Simulation summary

Calculations on a single Ag adatom at a close-packed step of Ta(110) with transition-state theory on PBEsol (remark: the same calculation in r2SCAN+rVV10 missed its lab check on barriers; the search for paths was incomplete) yield an interlayer mass-transport rate per path, hopping mechanism, downward, at 25 °C of 2400 s⁻¹, an interlayer mass-transport rate per path, hopping mechanism, downward, at 100 °C of 130000 s⁻¹, an interlayer mass-transport rate per path, hopping mechanism, downward, at 250 °C of 1.3e+07 s⁻¹ and an interlayer mass-transport rate per path, hopping mechanism, downward, at 400 °C of 1.7e+08 s⁻¹. With transition-state theory on RPBE with r2SCAN+rVV10's prefactor, we obtain for isolated Pt(ads) at step B (triangular microfacet) of Au(111) (remark: the same calculation in r2SCAN+rVV10 missed its lab check on barriers; the adatom is metastable, as it's lower once it enters or rearranges the surface) an interlayer mass-transport rate per path, hopping mechanism, downward, at 25 °C of 22 s⁻¹, an interlayer mass-transport rate per path, hopping mechanism, downward, at 100 °C of 3600 s⁻¹, an interlayer mass-transport rate per path, hopping mechanism, downward, at 250 °C of 1.2e+06 s⁻¹ and an interlayer mass-transport rate per path, hopping mechanism, downward, at 400 °C of 2.9e+07 s⁻¹. Calculations on a single Zr atom adsorbed at an A-type, square-microfaceted step of Hf(0001) with transition-state theory on PBEsol (remark: the same calculation in r2SCAN+rVV10 missed its lab check on barriers; the prefactor is assumed, and may be tenfold off) yield an interlayer mass-transport rate per path, hopping mechanism, downward, at 25 °C of 1.4e-17 s⁻¹, an interlayer mass-transport rate per path, hopping mechanism, downward, at 100 °C of 1.1e-11 s⁻¹, an interlayer mass-transport rate per path, hopping mechanism, downward, at 250 °C of 6e-05 s⁻¹ and an interlayer mass-transport rate per path, hopping mechanism, downward, at 400 °C of 0.32 s⁻¹. With transition-state theory on PBEsol, we obtain for a single Ag adatom at a close-packed step of Rh(100) (remark: the same calculation in r2SCAN+rVV10 missed its lab check on barriers) an interlayer mass-transport rate per path, hopping mechanism, downward, at 25 °C of 0.37 s⁻¹, an interlayer mass-transport rate per path, hopping mechanism, downward, at 100 °C of 140 s⁻¹, an interlayer mass-transport rate per path, hopping mechanism, downward, at 250 °C of 120000 s⁻¹ and an interlayer mass-transport rate per path, hopping mechanism, downward, at 400 °C of 5.2e+06 s⁻¹.